First-principles data

Within r2SCAN+rVV10, the (11-23) facet of Cd4ZnSe5 (space group R3m) is found to have a surface energy of 0.55 J/m².
The (113) facet of SnSi3 (space group P-4m2) was studied in r2SCAN+rVV10, where its surface energy equals 1.23 J/m².
Within r²SCAN, the (001) facet of HfNi3Ge2 (space group C2/m) is found to have a surface energy of 1.90 J/m².
Within r2SCAN+rVV10, the (11-1) surface of TlSb15Br48 (space group Cm) is found to have a surface energy of 0.17 J/m².
The (20-21) facet of TiMoN2 (space group P6_3/mmc) was studied in r²SCAN, where its surface energy equals 2.22 J/m².
Within r²SCAN, the (001) facet of Ba11Sr4LuO16 (space group I4/mmm) is found to have a surface energy of 0.39 J/m².
The (105) facet of Pb8Zr4Ti3SiO24 (space group I4mm) was studied in r²SCAN, where its surface energy equals 0.89 J/m².
The (103) facet of SrZnAsF (space group P4/nmm) was studied in r²SCAN, where its surface energy equals 0.71 J/m².
Within r²SCAN, the (103) facet of Sr2As (space group I4/mmm) (remark: perhaps lowered by a distortion) is found to have a surface energy of 0.47 J/m².
Within r²SCAN, the (20-1) facet of cadmium metavanadate (space group C2/m) is found to have a surface energy of 0.43 J/m².
The (110) surface of perovskite KZnF3 (space group Pm-3m) was studied in r2SCAN+rVV10, where its surface energy equals 0.79 J/m².
The (100) facet of CaPtCu (space group Pnma) was studied in r2SCAN+rVV10, where its surface energy equals 1.39 J/m².